First-principles data

| crystal | space group | method | result |
|---|---|---|---|
| orthorhombic Ca4SiN | No. 63 | r²SCAN+rVV10 | Φ_monolayer 2.81 eV; single-layer total magnetization 0.98 μB per formula unit; layer thickness d (between outermost atomic centres) 6.48 Å; d_interlayer (bulk) 9.27 Å; shortest interlayer contact 3.71 Å |
| Ta2NiTeSe4 | Cmcm | r²SCAN+rVV10 | Φ_monolayer 4.93 eV; layer thickness d (between outermost atomic centres) 4.05 Å; d_interlayer (bulk) 6.62 Å; shortest interlayer contact 3.70 Å |
| rhombohedral GaSnSe | No. 166 | r²SCAN+rVV10 | Φ_monolayer 4.41 eV; layer thickness d (between outermost atomic centres) 8.48 Å; lattice strain on going from bulk to free-standing monolayer 0.0 %; d_interlayer (bulk) 11.68 Å; shortest interlayer contact 3.96 Å |